At the DFT-PBEsol level, SrAg6Si2 in P4/mmm (remark: without LO-TO splitting) shows a highest optical phonon frequency at Γ of 379 cm^-1.
At the EAM (force field) level, MgTiNi$_4$ in F-43m (remark: without LO-TO splitting) shows a highest optical phonon frequency at Γ of 348 cm^-1.
At the GAM level, Sc$_2$GeTe$_4$ in Fd-3m (remark: without LO-TO splitting) shows a highest optical phonon frequency at Γ of 212 cm^-1.
At the MACE-MPA-0 (machine-learned potential) level, Ca$_2$ZrPdO$_6$ in Fm-3m (remark: without LO-TO splitting) shows a highest optical phonon frequency at Γ of 803 cm^-1.
At the DFT-HSE06 level, Nb$_4$Pt$_3$Rh in Pmmm (remark: without LO-TO splitting) shows a highest optical phonon frequency at Γ of 255 cm^-1.
According to PET-OMat-S (machine-learned potential), Mo3Co4Sn2 in P-3m1 (remark: without LO-TO splitting) has a highest optical phonon frequency at Γ of 220 cm^-1.
At the PET-OMAD-S (machine-learned potential) level, NbMo5 in P-3m1 (remark: without LO-TO splitting) shows a highest optical phonon frequency at Γ of 240 cm^-1.
According to DFT-PBEsol, LaLi$_5$ in F-43m (remark: without LO-TO splitting) has a highest optical phonon frequency at Γ of 428 cm^-1.
At the SevenNet-l3i5 (machine-learned potential) level, Sc$_2$MnCuSi$_4$ in Amm2 (remark: without LO-TO splitting) shows a highest optical phonon frequency at Γ of 386 cm^-1.
According to DFT-PBEsol, Cs$_2$KRbSe$_6$ in Cm (remark: without LO-TO splitting) has a highest optical phonon frequency at Γ of 245 cm^-1.
According to MACE-MPA-0 (machine-learned potential), NbZr$_2$SiC$_4$ in P3m1 (remark: without LO-TO splitting) has a highest optical phonon frequency at Γ of 579 cm^-1.
At the DFT-PBEsol level, La2TaN3O in Immm (remark: without LO-TO splitting) shows a highest optical phonon frequency at Γ of 661 cm^-1.
At the EAM (force field) level, Co$_3$Pd$_2$Pt$_3$ in P3m1 (remark: without LO-TO splitting) shows a highest optical phonon frequency at Γ of 267 cm^-1.
According to MACE-MPA-0 (machine-learned potential), ZrRu$_3$N$_4$ in Cmmm (remark: without LO-TO splitting) has a highest optical phonon frequency at Γ of 448 cm^-1.
According to DFT-PBEsol, ZnPbTe2 in P4/mmm (remark: without LO-TO splitting) has a highest optical phonon frequency at Γ of 120 cm^-1.
At the MACE-MPA-0 (machine-learned potential) level, Ba$_3$Bi$_2$O$_7$ in I4/mmm (remark: without LO-TO splitting) shows a highest optical phonon frequency at Γ of 501 cm^-1.
According to MACE-MPA-0 (machine-learned potential), Sc2FeGa4Ge2 in I4/mmm (remark: without LO-TO splitting) has a highest optical phonon frequency at Γ of 274 cm^-1.
At the SevenNet-l3i5 (machine-learned potential) level, AgTlRuF$_6$ in F-43m (remark: without LO-TO splitting) shows a highest optical phonon frequency at Γ of 519 cm^-1.
According to SevenNet-l3i5 (machine-learned potential), SnGe4S2Te3 in Cm (remark: without LO-TO splitting) has a highest optical phonon frequency at Γ of 249 cm^-1.
At the rVV10 level, C$_2$H$_6$Hg$_2$O$_6$S$_2$ in C2/c (at p = 1.5 GPa) (remark: without LO-TO splitting) shows a highest optical phonon frequency at Γ of 3100 cm^-1.
At the PET-MAD-S 1.6 (machine-learned potential) level, Li$_4$Au$_3$Sb in I4/mmm (remark: without LO-TO splitting) shows a highest optical phonon frequency at Γ of 362 cm^-1.
At the EAM (force field) level, PdCu$_2$Al$_3$ in P4/mmm (remark: doubtful: it relaxed to a cell whose proportions differ from the given one's by over 8%; without LO-TO splitting) shows a highest optical phonon frequency at Γ of 284 cm^-1.
According to Stillinger-Weber (force field), CdZn$_4$SeTe$_4$ in Cm (remark: without LO-TO splitting) has a highest optical phonon frequency at Γ of 300 cm^-1.
At the PET-OMat-S+D3(BJ) (machine-learned potential) level, AgAuIn$_2$S$_4$ in P222$_1$ (remark: without LO-TO splitting) shows a highest optical phonon frequency at Γ of 324 cm^-1.
At the MACE-MPA-0+D3(BJ) (machine-learned potential) level, As$_2$OS$_2$ in C2/m (remark: without LO-TO splitting) shows a highest optical phonon frequency at Γ of 586 cm^-1.
At the EAM (force field) level, Co$_5$PtAl$_6$ in Cmmm (remark: without LO-TO splitting) shows a highest optical phonon frequency at Γ of 333 cm^-1.
According to PET-OMat-S (machine-learned potential), Ga$_7$P$_2$N$_2$Sb$_3$ in R3m (remark: without LO-TO splitting) has a highest optical phonon frequency at Γ of 585 cm^-1.
At the SevenNet-0 (machine-learned potential) level, W$_2$NiAl$_3$ in R-3m (remark: without LO-TO splitting) shows a highest optical phonon frequency at Γ of 459 cm^-1.
At the r²SCAN+D3(BJ) level, LiBi$_4$Ta$_3$O$_{14}$ in C2/c (remark: without LO-TO splitting) shows a highest optical phonon frequency at Γ of 878 cm^-1.
At the optPBE-vdW level, Mg$_2$SnTe$_4$ in I-42m (remark: without LO-TO splitting) shows a highest optical phonon frequency at Γ of 250 cm^-1.
According to PET-MAD-S 1.6 (machine-learned potential), Au$_2$Cu$_3$ in I4/mmm (remark: without LO-TO splitting) has a highest optical phonon frequency at Γ of 198 cm^-1.
At the DFT-HSE06 level, Mg$_6$NiGa$_2$ in P-62m (remark: without LO-TO splitting) shows a highest optical phonon frequency at Γ of 262 cm^-1.